## ZrC, thin film exposing the (110) face, t ≈ 8 Å, outermost Zr atoms replaced with Hf
PBE+rVV10L results
work function φ: 3.80 eV

## BN, C on the N site (C_N) in a sheet, doped with 25% carbon
DFT-LDA results
work function φ: 5.71 eV

## CoNiSi4 (11-20) [R-3m], d_slab = 7.5 Å
GGA-PBE results
work function φ: 4.82 eV

## hexagonal TaSi2 (0001), d_slab = 10.9 Å
vdW-DF2 results
work function φ: 4.16 eV
lab value: TaSi2 (P6222): work function = 4.71 eV (298 K)